Calculated properties

layered hexagonal (held flat) ZnO with Cd on 8.33% of the cation sites, clamped to the wurtzite phase's (0001) plane at -2% biaxial strain, one quasi-random Zn44Cd4O48 cell
functional: r2SCAN
remark: not checked against measurements
unit-cell parameter a: 3.202 Å
c-axis lattice parameter: 5.454 Å

InAs in F-43m, under a constant hydrostatic pressure of 8 GPa
functional: RPBE
a-axis lattice constant: 5.984 Å
experiment: InAs (zincblende, F-43m) at ambient pressure: a = 6.04 Å (293 K)

rock salt Al0.75Sc0.25N with Ca on 8.33% of the cation sites and Zr on 8.33% of the cation sites, stress-free, one quasi-random Al28Sc12Zr4Ca4N48 cell
functional: PBEsol
remark: not checked against measurements
unit-cell parameter a: 4.299 Å

layered hexagonal (held flat) AlN with Zn on 16.7% of the cation sites and Zr on 16.7% of the cation sites, clamped to the wurtzite phase's (0001) plane at -1% biaxial strain, one quasi-random Al32Zn8Zr8N48 cell
functional: PBEsol
remark: not checked against measurements
unit-cell parameter a: 3.193 Å
c-axis lattice parameter: 4.691 Å